PBE run on ordered Hf0.6Zr0.4N (C2/m, no. 12), (100) slab, 9.3 Å film finished: mean distance to the nearest neighbour = 2.152 Å, distance between the film's outermost nuclei = 7.915 Å, shortest distance between two atoms = 2.034 Å
PBEsol run on Cu4OS (P-43m, no. 215), (110) slab, 6.4 Å film finished: mean distance to the nearest neighbour = 1.923 Å, distance between the film's outermost nuclei = 4.296 Å, shortest distance between two atoms = 1.870 Å
PBE run on copper indium sulfide (P3m1, no. 156), (11-20) slab, 5.9 Å film finished: mean distance to the nearest neighbour = 2.332 Å, distance between the film's outermost nuclei = 4.322 Å, shortest distance between two atoms = 2.249 Å
PBEsol run on Fe2Mn (P-3m1, no. 164), (0001) slab, 6.0 Å film (remark: not the ground state; doubtful) finished: mean distance to the nearest neighbour = 2.398 Å, distance between the film's outermost nuclei = 3.894 Å, shortest distance between two atoms = 2.398 Å
PBE run on KYS2 (R-3m, no. 166), (11-20) slab, 4.1 Å film finished: mean distance to the nearest neighbour = 2.739 Å, distance between the film's outermost nuclei = 2.323 Å, shortest distance between two atoms = 2.586 Å
PBEsol run on CoNiSi2 (Pmc21), (010) surface, 17.3 Å film finished: mean distance to the nearest neighbour = 2.242 Å, distance between the film's outermost nuclei = 16.31 Å, shortest distance between two atoms = 2.190 Å
PBE run on InGa2PSb2 (P3m1, no. 156), (11-20) slab, 4.3 Å film finished: mean distance to the nearest neighbour = 2.524 Å, distance between the film's outermost nuclei = 3.200 Å, shortest distance between two atoms = 2.328 Å
rVV10 run on boron nitride (P-6m2, no. 187), nanosheet, 1 layer finished: mean distance to the nearest neighbour = 1.454 Å, height between the outermost atoms = 0.000 Å, lattice constant a = 2.519 Å
PBEsol run on gold monosulfide (P6_3mc, no. 186), (10-10) slab, 6.6 Å film finished: mean distance to the nearest neighbour = 2.353 Å, distance between the film's outermost nuclei = 4.924 Å, shortest distance between two atoms = 2.312 Å
PBEsol run on HfWC (P3m1), (11-20) surface, 4.6 Å film finished: mean distance to the nearest neighbour = 2.087 Å, distance between the film's outermost nuclei = 3.146 Å, shortest distance between two atoms = 2.002 Å
PBE+D3(BJ) run on BiSbSeTe2 (Pm, no. 6), nanosheet, 1 layer finished: mean distance to the nearest neighbour = 2.956 Å, height between the outermost atoms = 7.405 Å, lattice constant a = 4.218 Å, lattice constant b = 7.318 Å
PBEsol run on BaHfN2 (R3m), (11-20) surface, 3.6 Å film finished: mean distance to the nearest neighbour = 2.237 Å, distance between the film's outermost nuclei = 1.792 Å, shortest distance between two atoms = 2.079 Å
PBE+D3(BJ) run on BiSb3Te6 (Pm, no. 6), nanosheet, 1 layer finished: mean distance to the nearest neighbour = 3.020 Å, height between the outermost atoms = 7.476 Å, lattice constant a = 4.261 Å, lattice constant b = 7.401 Å
PBE run on FeB-type hafnium monosilicide, (100) slab, 13.8 Å film finished: mean distance to the nearest neighbour = 2.573 Å, distance between the film's outermost nuclei = 12.17 Å, shortest distance between two atoms = 2.443 Å
PBEsol run on theta-Al2Cu, (101) slab, 3.7 Å film finished: mean distance to the nearest neighbour = 2.469 Å, distance between the film's outermost nuclei = 2.313 Å, shortest distance between two atoms = 2.450 Å
r2SCAN+rVV10 run on MoPI (P6_3mc, no. 186), nanosheet, 4 layers finished: mean distance to the nearest neighbour = 2.560 Å, height between the outermost atoms = 22.52 Å, mean spacing of the layers = 6.352 Å